DFT results

Task: estimate the RPBE result for the (110) face of Ir2Al3 intermetallic (I4/mmm, tetragonal).
Answer: RPBE ΔE_ads(*C) 2.92 eV, DFT-RPBE CH3 adsorption energy 0.95 eV and RPBE ΔΔE_ads (C − CH3) 1.97 eV

Task: estimate the RPBE result for the (100) face of gallium chromium selenide GaCr4Se8 (F-43m, cubic).
Answer: RPBE ΔE_ads(*C) 4.30 eV